Crystal & System & Theory & Remark & Transition level above valence band of β-Ga2O3 (0/-1) [eV] & Transition level above valence band of β-Ga2O3 (-1/-2) [eV] \\
\hline
O vacancy with 2 N in place of 2 O beside it near the interface of amorphous Al2O3 on β-Ga2O3(-201) & 1.1 Å into the β-Ga2O3 from interface 1 & r²SCAN & one site in one model; a metastable level in HSE06; the same calculation in HSE06 missed its lab check & 2.28 & 2.36 \\